Simulation summary

Q: What does harmonic transition-state theory on RPBE//rev-vdW-DF2 give for HF dissociation (HF* → F* + H*) on Mo3Si(110), Si terminated, at a F precoverage of 8.9 per nm² (A = 1.35 nm²) (remark: the surface itself rearranges; any barrier to entering the layer is left out)?
A: The log10 of the reactive sticking probability at 300 °C, assuming no blocking by the layer is -7.0.

Task: estimate the harmonic transition-state theory on r2SCAN+rVV10//rev-vdW-DF2 result for NH3* → NH2* + H* on Ru(10-15) at a TMM precoverage of 2.2 nm⁻² (1.35 nm² cell, tmm: trimethylenemethane) (remark: the same calculation in rev-vdW-DF2 missed its lab check on clean surfaces' barriers; the layer has a lower arrangement that the search missed; counts from the reactant's rearranged layer; the top may be too high, as its layer is in a higher form than the reactant's; the search may have missed a lower arrangement of the layer; any barrier to entering the layer is left out).
Answer: log10 of the reactive sticking probability at 300 °C, assuming no blocking by the layer -0.5

Q: What does harmonic transition-state theory on rev-vdW-DF2 give for *HCOOH → *HCOO + *H on C6H6*-precovered Mo(321), 1.2 C6H6* nm⁻² (A = 1.67 nm²) (remark: this method missed its lab check on clean surfaces' barriers; any barrier to entering the layer is left out)?
A: The log10 of the reactive sticking probability at 300 °C, assuming no blocking by the layer is 0.0.

Task: estimate the harmonic transition-state theory on RPBE//rev-vdW-DF2 result for breakdown of Ir(CH2CHCH2)(CO)3* into Ir(CH2CHCH2)(CO)2* and CO* on an Ir(111) surface carrying a preadsorbed O layer of 7.4 atoms per nm² (A = 1.61 nm²) (remark: may be too fast, as any rise to the separated fragments isn't counted).
Answer: log10 of the reactive sticking probability at 300 °C, assuming no blocking by the layer -6.9

Q: What does harmonic transition-state theory on rev-vdW-DF2 give for the reaction Co(iPr-dad)2* → Co(CH3CH(CH3)NCHCNCH(CH3)CH3)(iPr-dad)* + H* on Co/Si-terminated CoSi(100) precovered with 1.9 N(CH3)2 per nm² (1.56 nm² cell, iPr-dad: 1,4-diisopropyl-1,4-diazabutadiene) (remark: this method missed its lab check on clean surfaces' barriers; any barrier to entering the layer is left out; may be too fast, as any rise to the separated fragments isn't counted)?
A: The log10 of the reactive sticking probability at 300 °C, assuming no blocking by the layer is -0.3.

Task: estimate the harmonic transition-state theory on RPBE//rev-vdW-DF2 result for the reaction Al(N(CH3)2)3* → Al(N(CH3)2)2* + N(CH3)2* on Al/Ni-terminated NiAl(110) precovered with 4.3 N(CH3)2 per nm² (1.64 nm² cell) (remark: the barrier may be far too high, as the path may not begin at the reactant's lowest pose; the saddle has no imaginary mode on a rigid slab; the layer rearranges into a higher form than its reference, and a lower one may exist; the search may have missed a lower arrangement of the layer; may be too fast, as any rise to the separated fragments isn't counted).
Answer: log10 of the reactive sticking probability at 300 °C, assuming no blocking by the layer -62.1

Task: estimate the harmonic transition-state theory on optB88-vdW//rev-vdW-DF2 result for *Rh(CH2CHCH2)3 → *Rh(CH2CHCH2)2 + *CH2CHCH2 on Rh(111) (CH2CHCH2 precoverage 1.9 nm⁻²) (A = 1.57 nm²) (remark: the same calculation in rev-vdW-DF2 missed its lab check on clean surfaces' barriers; the barrier may be far too high, as the path may not begin at the reactant's lowest pose; any barrier to entering the layer is left out; DFT didn't follow the whole path; may be too fast, as any rise to the separated fragments isn't counted).
Answer: log10 of the reactive sticking probability at 300 °C, assuming no blocking by the layer 0.0

Task: estimate the harmonic transition-state theory on r2SCAN+rVV10//rev-vdW-DF2 result for the dissociation of adsorbed Al(CH3)3 into adsorbed Al(CH3)2 and CH3 on Al-terminated Al3Ta(110) with 15.1 preadsorbed F atoms per nm² (A = 1.4 nm²) (remark: the same calculation in rev-vdW-DF2 missed its lab check on clean surfaces' barriers; the layer has a lower arrangement that the search missed; the surface itself rearranges; counts from the reactant's rearranged layer; the top may be too high, as its layer is in a higher form than the reactant's; the search may have missed a lower arrangement of the layer; may include a further rebuilding of the surface; the path may rise further; any barrier to entering the layer is left out; only an estimate, as no saddle converged; may be too fast, as any rise to the separated fragments isn't counted).
Answer: log10 of the reactive sticking probability at 300 °C, assuming no blocking by the layer 0.0

Task: estimate the harmonic transition-state theory on RPBE//rev-vdW-DF2 result for SiH3N(CH3)2* ⟶ SiH2N(CH3)2* + H* on a 6.3 nm⁻² Cl-precovered, Si-terminated PtSi(011) surface (b < a < c) (A = 1.58 nm²) (remark: may be too fast, as any rise to the separated fragments isn't counted).
Answer: log10 of the reactive sticking probability at 300 °C, assuming no blocking by the layer -28.6

Q: What does harmonic transition-state theory on optB88-vdW//rev-vdW-DF2 give for the reaction Al(CH3CH(CH2)CH3)3* → Al(CH3CH(CH2)CH3)2* + CH3CH(CH2)CH3* on Al-terminated RuAl(100) precovered with 6.2 CO per nm² (A = 1.61 nm²) (remark: the same calculation in rev-vdW-DF2 missed its lab check on clean surfaces' barriers; the barrier may be far too high, as the path may not begin at the reactant's lowest pose; the layer rearranges into a higher form than its reference, and a lower one may exist; any barrier to entering the layer is left out; only an estimate, as no saddle converged; may be too fast, as any rise to the separated fragments isn't counted)?
A: The log10 of the reactive sticking probability at 300 °C, assuming no blocking by the layer is -2.9.

Task: estimate the harmonic transition-state theory on RPBE//rev-vdW-DF2 result for SiH2Cl2* dissociation into SiH2Cl* and Cl* on the Si-terminated (112) surface of tetragonal WSi2 with 18.5 preadsorbed W atoms per nm² (A = 1.24 nm²) (remark: the layer is metastable; only an estimate, as no saddle converged; further bonds break past the saddle).
Answer: log10 of the probability of reaction per surface impingement from the gas at 300 °C 0.0

Q: What does harmonic transition-state theory on RPBE//rev-vdW-DF2 give for the SiH3CH3* → CH3* + SiH3* step on Si-terminated tetragonal-phase MoSi2(112) at an I pre-coverage of 5.6 nm⁻² (A = 1.24 nm²) (remark: the barrier may be far too high, as the path may not begin at the reactant's lowest pose; the surface itself rearranges; the layer rearranges into a higher form than its reference, and a lower one may exist; the search may have missed a lower arrangement of the layer)?
A: The log10 of the reactive sticking probability at 300 °C, assuming no blocking by the layer is -34.7.